Task: estimate the r2SCAN meta-GGA result for LiCuGa2O4 (P-3m1).
Answer: E_f -1.8 eV/atom

Task: estimate the r2SCAN, for its lowest face result for RbTi₅O₈ (#8).
Answer: γs 0.29 J m⁻² and Φ 1.87 eV